Task: estimate the sX-LDA result for ordered Mg3In0.5Al0.5 (P4/mmm).
Answer: density of states within about 0.4 eV of the Fermi level 0.383 states/eV per atom

Q: What does PBEsol+DMFT give for Mg4MnSTe4(100) (I-4) (9.8 Å film)?
A: The largest lasting moment of a d shell in the paramagnet is 4.766 μB and the largest instantaneous moment of a d shell is 4.792 μB.

Task: estimate the rVV10 result for a 2D slab of HfNbSn2S8 (Pm) (1 layer).
Answer: work function 5.88 eV

Q: What does BEEF-vdW give for TaRuPtPd (Pmmm)?
A: The density of states within about 0.4 eV of the Fermi level is 0.603 states/eV per atom.

Task: estimate the HSE06 result for Fe substituting for Al in monoclinic AlNbO4 (12.5% Fe).
Answer: calculated widest gap near the Fermi level 3.901 eV, calculated gap between filled and empty levels 3.901 eV, net spin moment of the cell 5 μB and largest spin moment on one atom 4.120 μB

Task: estimate the HSE12 result for the (10-10) surface of Mg6Pt2Ag (P-3m1) (11.9 Å film).
Answer: calculated band gap 0.00 eV

Q: What does vdW-DF3-opt1 give for a neutral vacancy on the N sublattice (site 5 of 8) in Sc2InAl5N8 (Pm) (32-atom cell)?
A: The calculated widest gap near the Fermi level is 1.907 eV and the calculated gap between filled and empty levels is 0.000 eV.

Task: estimate the SevenNet-0 (machine-learned potential) result for S substituting for O (next to 4 La) in La2Zr2O7 (Fd-3m) (1 in 28).
Answer: substitution energy 4.62 eV

Task: estimate the PBEsol result for CoNi(0001) (R-3m) (8.0 Å film).
Answer: surface energy 2.27 J/m²

Task: estimate the LDA result for a neutral vacancy on the Pb sublattice (4-fold site) in PtPb3Bi (P42/mnm) (40-atom cell).
Answer: density of states within about 0.4 eV of the Fermi level 0.457 states/eV per atom

Q: What does HSE06 give for S substituting for Cl (site 2 of 2) in RbCl (R3m) (7.14% S) (remark: doubtful: differences from other cells or methods may come from unequal k-meshes, smearings or other settings)?
A: The largest spin moment on one atom is 0.511 μB.

Q: What does r2SCAN give for EuZn2 (Imma)?
A: The volume is 21.6 Å³ per atom.

Q: What does PBEsol+D3 give for Mg2Ga4SnGeN8 (Amm2) (remark: doubtful: it includes the strain energy of another functional's geometry)?
A: The energy of mixing from MgGa2SnN4 and MgGa2GeN4 in the Pmm2 structure is 3.900 meV/atom.

Q: What does PBEsol give for Y3Cu4Zn2(010) (C2/m) (6.4 Å film)?
A: The density of states within about 0.2 eV of the Fermi level is 0.704 states/eV per atom.

Q: What does r2SCAN give for a neutral vacancy on the Au sublattice (5-fold site) in La2AgAu3Sn4 (P-4m2) (30-atom cell)?
A: The mean outward shift of the defect site's first shell of neighbours is -0.239 Å and the largest shift of a host atom is 0.486 Å.

Q: What does DD-r2SCANH give for a neutral Rb vacancy in Rb2GeAs2 (Ibam) (30-atom cell) (remark: doubtful: the k-mesh, or the interpolation on it, may be too coarse)?
A: The calculated widest gap near the Fermi level is 1.486 eV and the calculated gap between filled and empty levels is 0.386 eV.

Q: What does LDA give for AgNiO2(001) (C2/c) (5.0 Å film)?
A: The electron affinity is 5.31 eV.

Q: What does r2SCAN give for P substituting for N (site 1 of 6) in YSc3In2N6 (P3m1) (1 in 24)?
A: The lattice constant a is 3.304 Å, the lattice constant c is 16.06 Å, the mean distance from the doped site to its 6 nearest neighbours is 2.459 Å and the change in volume per atom is 2.689 %.

Q: What does r2SCAN give for NbV2 (P63/mmc)?
A: The lattice constant a is 5.093 Å and the lattice constant c is 8.051 Å.

Q: What does PBEsol give for Rb2NiSb2 (Cmcm)?
A: The bulk modulus is 18 GPa.

Q: What does HSE06 give for ordered Mg0.5Zn0.5Se (Pmn21)?
A: The calculated smallest direct gap is 2.884 eV.

Task: estimate the r2SCAN+D3(BJ)-ATM result for a neutral vacancy on the N sublattice in Ti4AlSiN2 (P-6m2) (32-atom cell).
Answer: density of states within about 0.4 eV of the Fermi level 0.487 states/eV per atom

Q: What does LDA (VWN) give for ZrNbNO3(100) (P21) (14.9 Å film) (remark: doubtful: it includes the strain energy of another functional's geometry)?
A: The surface energy is 1.50 J/m².

Task: estimate the MS-B86bl result for SrPuO4(11-20) (R-3m) (7.8 Å film) (remark: doubtful).
Answer: density of states within about 0.2 eV of the Fermi level 0.483 states/eV per atom and spin polarisation near the Fermi level 100 %